We ran LDA on Mg2NiAg in P4/mmm and found that its density of states within about 0.2 eV of the Fermi level is 0.456 states/eV per atom and its mean Fermi velocity is 6.464 10⁵ m/s.